Computed values

formula	symmetry	case	functional	remark	result	measured
Ba₃In₂As₄	C2/m, No. 12	-	HSE06 hybrid DFT	-	calculated minimum direct band gap 0.683 eV	-
ordered AlAs₀.₄Sb₀.₆	R3m, No. 160	-	r2SCAN meta-GGA	-	harmonic mean of the directional hole effective masses 0.256 m_e	-
TaIrSi	F4̄3m, No. 216	-4.5% uniaxial strain along [111], other dimensions held	r2SCAN meta-GGA	without LO-TO splitting	highest optical phonon frequency at Γ 338 cm^-1	-
K2CsOI	P4/mmm	-	DFT (PBEsol)	-	softest optical mode frequency at q = 0 (negative if unstable) 26.90 cm^-1	-
Rb₃NbSe₃Te	R3m, No. 160	-	HSE06 hybrid DFT	-	harmonic mean of the directional hole effective masses 1.530 m_e	-
Zn2HfO4	C2/m	+1% biaxial strain in the (010) plane	r2SCAN+D3(BJ)-ATM	-	V/N 12.7 Å3/atom	-
Pb₃ZnSe₄	P4/mmm, No. 123	-	PET-OMat-S (machine-learned potential)	without LO-TO splitting	highest optical phonon frequency at Γ 181 cm^-1	-
BeCdSn₂Sb₂As₂	Fmm2, No. 42	-	revTPSS	doubtful: it includes the strain energy of another functional's geometry	formation energy from the elements -0.02 eV per atom	-
Sc₃ZrCu₂	P4/mmm, No. 123	+2.4% biaxial strain in the (001) plane, other dimensions held	DFT (PBEsol)	-	softest optical mode frequency at q = 0 (negative if unstable) 88.97 cm^-1	-
Cr3Si-type V₃Pt	-	-1.5% uniaxial strain along [110]	CHGNet 0.3.0 (machine-learned potential)	without LO-TO splitting	highest optical phonon frequency at Γ 187 cm^-1	-
AgHg₂GaS₄	I4̄2m, No. 121	+2% biaxial strain in the (001) plane, other dimensions held	DFT-LDA	-	softest optical mode frequency at q = 0 (negative if unstable) 33.56 cm^-1	-
delafossite CuTaN2	R-3m	on the lattice of NaTaN2	rSCAN	-	calculated minimum direct band gap 1.099 eV	-
ordered ZrS₀.₂₅Te₁.₇₅	P3m1, No. 156	-	r2SCAN+rVV10	-	softest optical mode frequency at q = 0 (negative if unstable) 11.95 cm^-1	-
CsYSe₂	P3̄m1, No. 164	-	r2SCAN meta-GGA	-	formation energy from the elements -2.00 eV per atom	-
TiCo₃Ga₄	P4/mmm, No. 123	-	HISS	-	calculated E_g 0.00 eV	-
Ir₄N	Pm3̄m, No. 221	-	mBEEF	-	D(E) averaged from about 0.2 eV below to about 0.2 eV above E_F 1.335 states/eV per atom	-
ScRu₂P₂	I4/mmm, No. 139	-	HSE06 hybrid DFT	without LO-TO splitting	highest optical phonon frequency at Γ 525 cm^-1	-
SnZnS2	R3m	+0.75% biaxial strain in the (0001) plane	LC-ωPBE	-	calculated E_g 5.81 eV	-
Ba₂Mg₂As₂O	I4/mmm, No. 139	-	SevenNet-0 (machine-learned potential)	doubtful: it relaxed to a cell whose proportions differ from the given one's by over 8%	elastic stiffness coefficient c44 28.49 GPa; polycrystalline Poisson's ratio ν (Hill average) 0.313; longitudinal acoustic velocity (polycrystalline average) 4.806 km s⁻¹; transverse sound velocity v_t of the polycrystalline aggregate 2.509 km s⁻¹; Debye temperature (elastic) 280.5 K	-
CaTl₂O₂	R3̄m, No. 166	-	HSE06+D3(BJ)	-	calculated minimum direct band gap 2.320 eV	-
TiNb	Imma, No. 74	-	DFT (PBEsol)	doubtful	room-temperature resistivity 54.1 micro-ohm cm	Nb0.5Ti0.5 (alloy, Im-3m): resistivity = 70 μΩ cm (300 K, arc-melted, cold rolled, annealed 70 h at 1000 C, water quenched)
BaPd2Cu3	P6/mmm	on the lattice of BaNi2Cu3	DFT (PBEsol)	-	ρ_ph(300 K) in the ab plane 9.902 micro-ohm cm; c-axis ρ_e-ph at 300 K 10.97 micro-ohm cm; e-ph coupling constant 0.210; electron mean free path (EMFP) at 300 K 15.63 nm	-
MoWS2Se2	Cm	-	PBEsol+DMFT	-	largest screened d-shell local moment in the paramagnetic phase 0.000 μ_B; highest instantaneous on-site magnetic moment of the d electrons 1.734 μ_B	-
Zn₆SeSTe₄	I222, No. 23	-2.4% biaxial strain in the (010) plane, other dimensions held	HSE06 hybrid DFT	-	mean nearest-neighbor separation 2.526 Å; minimum distance from S to its nearest neighbors 2.416 Å; longest S bond length in the first coordination shell 2.416 Å	-